Computed values

Q: What does PBEsol give for Cu2Cr2PAs (space group P4mm) (+3.6% shear strain between [110] and [001])?
A: The average DOS within approximately ±0.2 eV of the Fermi level is 0.488 states/eV per atom, the spin polarisation in the vicinity of the Fermi level is -0.87 %, the maximum spin magnetic moment on a single atom is 2.352 μB, the strain energy per atom is 2.725 meV/atom and the τ is 1.870 GPa.

Task: estimate the PET-OMat-S (machine-learned potential) result for AgCuNiSn (space group F-43m, cubic).
Answer: elastic stiffness c11 111.6 GPa, elastic stiffness c12 112.3 GPa and elastic stiffness c44 41.91 GPa